Computed values

D022 HfAl3 by AM05 -> electronic DOS in a window of about ±0.2 eV centered on the Fermi energy 0.318 states/eV per atom, avg. Fermi velocity v_F 6.466 10⁵ m/s
L12 TaRh3 [Pm-3m, cubic], [001] axis strained uniaxially by -2.4% by DFT-HSE06 -> electronic DOS in a window of about ±0.2 eV centered on the Fermi energy 0.334 states/eV per atom, avg. Fermi velocity v_F 7.038 10⁵ m/s, energy relative to the unstrained structure 9.474 meV atom⁻¹, uniaxial stress (+ tensile, − compressive) -8.434 GPa
C5P4 [R3c, rhombohedral] by HSE06+D3(BJ) (remark: without LO-TO splitting) -> highest optical phonon frequency at Γ 1603 cm⁻¹
Mg2Cd4S3Se3 [P3m1] by PET-MAD-S 1.6 (machine-learned potential) -> elastic modulus C44 15.12 GPa, isotropic Poisson ratio (VRH) 0.356, isotropic aggregate V_P 4.177 km s⁻¹, transverse elastic wave velocity in the polycrystal 1.974 km s⁻¹, θ_D from elastic constants 222.8 K
La2ZrN3 [P-3m1, trigonal] by PET-OMAD-S (machine-learned potential) (remark: without LO-TO splitting) -> highest optical phonon frequency at Γ 490 cm⁻¹
ScInAl2N4 [R-3m], -3.6% biaxial strain in the (0001) plane, other dimensions held by DFT-r2SCAN -> mean NN distance 2.072 Å, smallest first-neighbour distance of indium 2.241 Å, distance from indium to the furthest atom in its first coordination sphere 2.241 Å
ScNbO4 [F-43m, cubic] by vdW-DF3-opt1 -> bulk modulus B_0 77 GPa
Ta3Si [I4/mmm, tetragonal] by WC -> electronic DOS in a window of about ±0.2 eV centered on the Fermi energy 1.000 states/eV per atom
InAl2As3 [Imm2, orthorhombic], P = 2 GPa by PET-OMat-S+D3(BJ) (machine-learned potential) -> κ_l,avg (300 K) 19.75 W/m-K, isotopically pure lattice thermal conductivity κ_pure at 300 K, averaged over x, y and z 19.77 W/m-K
Ga4AlAs3Sb2 [R3m, rhombohedral], biaxially strained by +2.4% in the (10-10) plane by PET-OMAD-S+D3(BJ) (machine-learned potential) -> energy relative to the unstrained structure 10.07 meV atom⁻¹, mean in-plane stress (negative in compression) 2.711 GPa
RuPtO4 [Cmmm] by DFT-r2SCAN -> distance from ruthenium to the furthest atom in its first coordination sphere 1.979 Å
CaZn4Se5 [I-4m2, tetragonal] by DFT-PBEsol -> directionally averaged hole effective mass (harmonic mean) 0.683 m_0
Hf2ZrNbN4 [Pmmm, orthorhombic] by DFT-PBEsol -> wavenumber of the lowest-lying optical phonon at the Brillouin zone centre (negative if imaginary) 115.1 cm⁻¹
Cs2AuI [P4/mmm] by DFT-HSE06 -> calculated E_g 2.61 eV
Sc2O2S [P-3m1, trigonal], (0001) biaxial strain, ε_∥ = +3%, ε_⊥ = 0 by WC -> energy relative to the unstrained structure 23.79 meV atom⁻¹, mean in-plane stress (negative in compression) 8.901 GPa
Li3SbSe4 [P-43m, cubic] by DFT-r2SCAN -> volume per atom 31.7 Å3/atom
Ni2AuCd [P4/mmm], -0.5% uniaxial strain along [100] by HSEsol+SOC -> electronic DOS in a window of about ±0.2 eV centered on the Fermi energy 0.351 states/eV per atom, avg. Fermi velocity v_F 6.211 10⁵ m/s
MgIn2SnS4 [I-42m, tetragonal] by DFT-HSE06 -> E_f -0.62 eV atom⁻¹
In4Al2AsSb5 [P3m1], +1% biaxial strain in the (0001) plane by DFT-r2SCAN -> volume per atom 32.5 Å3/atom
IrNiCuAl [F-43m, cubic], in the IrPtCuAl lattice by N12 -> net magnetic moment μ 0.00 μB/atom
AgAuSn8 [C222, orthorhombic] by optB88-vdW -> volume per atom 26.5 Å3/atom
SrNbOsGa [F-43m, cubic] by DFT-r2SCAN -> average electron effective mass 0.16 m_0
AgCuAl4 [P3m1, trigonal] by PET-OMAD-S (machine-learned potential) -> volume per atom 15.3 Å3/atom
scheelite-type SrMoO4 [I4_1/a, tetragonal], biaxially strained by +0.75% in the (001) plane by DFT-r2SCAN -> energy relative to the unstrained structure 0.730 meV atom⁻¹, mean in-plane stress (negative in compression) 1.049 GPa
Hf3In [Pm-3n, cubic], P = 6 GPa by MACE-MPA-0 (machine-learned potential) -> volume per atom 20.7 Å3/atom
LaY2In [P4/mmm, tetragonal] by DFT-HSE06 -> electronic DOS in a window of about ±0.2 eV centered on the Fermi energy 0.865 states/eV per atom, avg. Fermi velocity v_F 3.176 10⁵ m/s
Mg2NiCu [Fm-3m, cubic] by PET-OMAD-S (machine-learned potential) -> volume per atom 14.3 Å3/atom
BiInO2S [P4mm] by r²SCAN+D3(BJ) -> E_f -1.33 eV atom⁻¹
SrAuSi [P6_3/mmc, hexagonal] by DFT-PBEsol -> elastic modulus C33 82.61 GPa, elastic modulus C44 30.22 GPa, isotropic Poisson ratio (VRH) 0.294, isotropic aggregate V_P 3.957 km s⁻¹, transverse elastic wave velocity in the polycrystal 2.138 km s⁻¹, θ_D from elastic constants 246.3 K
Ba2Mg [I4/mmm, tetragonal], in the Ba2Al lattice by WC -> electronic DOS in a window of about ±0.2 eV centered on the Fermi energy 1.365 states/eV per atom, avg. Fermi velocity v_F 3.131 10⁵ m/s
Hg2Zn3Se4Te [R3m, rhombohedral], P = 4 GPa by r²SCANh -> volume per atom 24.8 Å3/atom
CsRbCdZn2O4 [Cm, monoclinic] by DFT-r2SCAN -> highest Gamma-point phonon wavenumber of the calculated cell 484.1 cm⁻¹